When cubic Pd3Sn(100)/cubic SrO(100) is calculated with r²SCAN+rVV10 with HSE06 band edges (remark: this method failed a lab check: a barrier's change between two metals on one substrate), the n-type barrier height is 2.55 eV and the p-type barrier height is 2.22 eV. When hexagonal YGa2(10-11)/cubic KTaO3(110) is calculated with r²SCAN+rVV10 with HSE06 band edges (remark: this method failed a lab check: a barrier's change between two metals on one substrate), the n-type barrier height is -0.191 eV and the p-type barrier height is 3.62 eV. When NiSb on top of ZnTe(001) is calculated with r²SCAN with HSE06 band edges (remark: this method failed a lab check: a barrier's change between two contacts on one III–V crystal; this method failed a lab check: a barrier's change between two nitrides or other such compounds on Si or Ge), the n-type barrier height is 1.45 eV and the p-type barrier height is 0.514 eV. We ran r²SCAN+rVV10 with HSE06 band edges on Fm-3m Pt(111) on R-3 CaSnO3(0001) (remark: this method failed a lab check: a barrier's change between two metals on one substrate) and found that its n-type barrier height is 2.77 eV and its p-type barrier height is 2.03 eV. When cubic Ag(100)/tetragonal ZrO2(001) is calculated with r²SCAN+rVV10 with HSE06 band edges (remark: this method failed a lab check: a barrier's change between two metals on one substrate), the n-type barrier height is 0.989 eV and the p-type barrier height is 4.70 eV. When orthorhombic NiB(111)/tetragonal SnO2(100), fit 2 is calculated with r²SCAN+rVV10 with HSE06 band edges (remark: this method failed a lab check: a barrier's change between two metals on one substrate), the n-type barrier height is -0.120 eV and the p-type barrier height is 2.97 eV. When P4132 Ta3Al2C(100) on Fm-3m KCl(100) is calculated with r²SCAN+rVV10 with HSE06 band edges (remark: this method failed a lab check: a barrier's change between two metals on one substrate), the n-type barrier height is 1.46 eV and the p-type barrier height is 5.13 eV. When monoclinic NbSb2(001)/orthorhombic AlGaN2(010) [wurtzite (10-10)], fit 2 is calculated with r²SCAN+rVV10 with HSE06 band edges (remark: this method failed a lab check: a barrier's change between two metals on one substrate), the n-type barrier height is 1.60 eV and the p-type barrier height is 2.79 eV. We ran r²SCAN+rVV10 with HSE06 band edges on Fm-3m Ag(110) on Ia-3 In2O3(110) (remark: this method failed a lab check: a barrier's change between two metals on one substrate) and found that its n-type barrier height is -0.00415 eV and its p-type barrier height is 2.61 eV. Experiment gives Ag on In2O3 a Schottky barrier for electrons of 0.22 eV (single crystal, melt-grown, cleaved in ultrahigh vacuum). When Ti(0001) on Hf-ended SrHfO3(010) (orthorhombic perovskite structure) is calculated with r²SCAN+rVV10 with HSE06 band edges, the n-type barrier height is 1.64 eV. When Rh2Si on top of Si(111) is calculated with r²SCAN with HSE06 band edges, the n-type barrier height is 0.647 eV and the p-type barrier height is 0.472 eV. When hexagonal TaB2(0001)/rhombohedral InF3(0001) is calculated with r²SCAN+rVV10 with HSE06 band edges (remark: this method failed a lab check: a barrier's change between two metals on one substrate), the n-type barrier height is 1.09 eV and the p-type barrier height is 5.34 eV. We ran r²SCAN+rVV10 with HSE06 band edges on orthorhombic Ag3Sn(001)/cubic MgO(100) (remark: this method failed a lab check: a barrier's change between two metals on one substrate) and found that its n-type barrier height is 3.49 eV and its p-type barrier height is 3.20 eV. We ran r²SCAN with HSE06 band edges on GdSi on top of ZnS(001) (remark: this method failed a lab check: a barrier's change between two contacts on one III–V crystal; this method failed a lab check: a barrier's change between two nitrides or other such compounds on Si or Ge; 4f levels left out) and found that its n-type barrier height is 0.735 eV and its p-type barrier height is 2.62 eV. We ran r²SCAN+rVV10 with HSE06 band edges on Cmcm Zr3AlN(001) on F-43m SiC(110) (remark: this method failed a lab check: a barrier's change between two metals on one substrate) and found that its n-type barrier height is 0.692 eV and its p-type barrier height is 1.53 eV. When Pm-3m ScRh3(100) on P42/nmc ZrO2(001) is calculated with r²SCAN+rVV10 with HSE06 band edges (remark: this method failed a lab check: a barrier's change between two metals on one substrate), the n-type barrier height is 0.819 eV and the p-type barrier height is 4.87 eV.